Calculated properties

* regular Si-O bond near the interface of SiO2 on the polar faces of 4H-SiC (model 4), 1.4 Å into the amorphous SiO2 from interface 1, the Si face, (0001), of 4H-SiC against SiO2, total charge 0, reaction: Si-O + H2 → Si-H + H-O: r²SCAN+rVV10 (remark: one path at one site in one model; not checked against measurements) energy of the initial state relative to the neutral site alone and H2 in the gas -0.11 eV, energy of the transition state relative to the neutral site alone and H2 in the gas 2.20 eV, energy of the final state relative to the neutral site alone and H2 in the gas 1.30 eV
* intact Al-O bond near the Al2O3/4H-SiC interface on the (0001) face, 1.3 Å into the amorphous Al2O3 from interface 1, the Si face, (0001), of 4H-SiC against Al2O3, total charge 0, reaction: Al-O + H2 → Al-H + H-O: HISS (remark: one path at one site in one model; the bonds that change differ from those named; not checked against measurements) energy of the initial state relative to the neutral site alone and H2 in the gas 0.56 eV, energy of the transition state relative to the neutral site alone and H2 in the gas 1.94 eV, energy of the final state relative to the neutral site alone and H2 in the gas 1.44 eV